Crystal  Symmetry  Case  Theory  Remark  Result
francium cesium platinum hydride FrCsPtH₂  P4/nmm  -  r²SCAN  -  energy relative to the P4/mmm order -0.605 meV/atom
Ir₃CuAl₄ intermetallic  I4/mmm  I4/mmm chemical order, 50% hetero-pairs  vdW-DF-C09  doubtful: it includes the strain energy of another functional's geometry  energy relative to the P4/mmm order -2.031 meV/atom
Fe₂Pd₉Bi intermetallic  I4/mmm  I4/mmm chemical order, 56% hetero-pairs  SevenNet-l3i5 (machine-learned potential)  -  energy relative to the P4/mmm order 3.181 meV/atom
Sc4IrCu3  I4/mmm  I4/mmm order with 42% unlike pairs  HISS  doubtful: it includes the strain energy of another functional's geometry  energy relative to the P4/mmm order -4.502 meV/atom
NbRu₄Al₃ intermetallic  I4/mmm  -  r2SCAN-L  doubtful: it includes the strain energy of another functional's geometry  energy relative to the P4/mmm order 20.46 meV/atom
CdHgSe2  Imma  -  PET-OMAD-S (machine-learned potential)  -  energy relative to the P4/mmm order 3.619 meV/atom
Sc₃HfAg₄ intermetallic  I4/mmm  I4/mmm chemical order, 42% hetero-pairs  TM  doubtful: it includes the strain energy of another functional's geometry  energy relative to the P4/mmm order 2.898 meV/atom
HfMn₂Ni₉ intermetallic  I4/mmm  I4/mmm chemical order, 56% hetero-pairs  r2SCAN+rVV10  doubtful: it includes the strain energy of another functional's geometry  energy relative to the P4/mmm order 9.009 meV/atom
Ti₃Ru₂Cu intermetallic  I4/mmm  I4/mmm chemical order, 67% hetero-pairs  rSCAN  doubtful: it includes the strain energy of another functional's geometry  energy relative to the P4/mmm order 15.04 meV/atom
Sc₄Ru₃Pd intermetallic  I4/mmm  -  HSE  doubtful: it includes the strain energy of another functional's geometry  energy relative to the P4/mmm order -2.617 meV/atom
FeCo₂Al₃ intermetallic  I4/mmm  I4/mmm chemical order, 56% hetero-pairs  EAM (force field)  -  energy relative to the P4/mmm order -3.241 meV/atom
Ta2MnPd9  I4/mmm  I4/mmm order with 67% unlike pairs  GGA-PBEsol  not the ground state  energy relative to the P4/mmm order 8.421 meV/atom; Poisson's ratio (Hill average) 0.300; longitudinal speed of sound in a polycrystal 5.232 km/s; transverse speed of sound in a polycrystal 2.794 km/s; elastic Debye temperature 378.6 K
Ti₄FeCo₃ intermetallic  I4/mmm  I4/mmm chemical order, 42% hetero-pairs  PET-OMat-S (machine-learned potential)  -  energy relative to the P4/mmm order 2.097 meV/atom
Ca₂LaIn₉ intermetallic  I4/mmm  I4/mmm chemical order, 67% hetero-pairs  HSE  doubtful: it includes the strain energy of another functional's geometry  energy relative to the P4/mmm order 4.146 meV/atom
Pb₄SSeTe₂  I4/mmm  -  HSE  -  energy relative to the P4/mmm order -15.37 meV/atom
Fe₆PtPd intermetallic  C2/m  C2/m configuration  GGA-PBEsol  doubtful: the cells may differ in a second way, such as a distortion that only some of them made, so their differences needn't come from the stated change  energy relative to the P4/mmm order -0.530 meV/atom
Mn₂HfAsP  I4mm  -  MACE-MPA-0 (machine-learned potential)  doubtful: it relaxed to a cell whose proportions differ from the given one's by over 8%  energy relative to the P4/mmm order 24.08 meV/atom
InZrN2  Imma  -  LDA  doubtful: it includes the strain energy of another functional's geometry  energy relative to the P4/mmm order 16.20 meV/atom
LaAg2AlPb  I41/amd  -  N12  doubtful: it includes the strain energy of another functional's geometry  energy relative to the P4/mmm order -13.59 meV/atom
Ni9GaGe2  I4/mmm  I4/mmm order with 56% unlike pairs  SevenNet-l3i5 (machine-learned potential)  -  energy relative to the P4/mmm order -0.415 meV/atom
ordered SrTe₀.₂₅Se₀.₇₅  Imma  -  LDA  doubtful: it includes the strain energy of another functional's geometry  energy relative to the P4/mmm order -1.783 meV/atom
Ti₃W₂Rh intermetallic  I4/mmm  I4/mmm chemical order, 56% hetero-pairs  GGA-PBEsol  doubtful  energy relative to the P4/mmm order 0.687 meV/atom
ZrPt6Ag  Amm2  -  TM  doubtful: it includes the strain energy of another functional's geometry  energy relative to the P4/mmm order 10.05 meV/atom
Cu₂PtNiAl₄ intermetallic  Fmm2  -  HSE  doubtful: it includes the strain energy of another functional's geometry  energy relative to the P4/mmm order -13.37 meV/atom
calcium tin sulfide CaSnS₂  Fd3̄m  -  mBEEF  doubtful: it includes the strain energy of another functional's geometry  energy relative to the P4/mmm order 46.97 meV/atom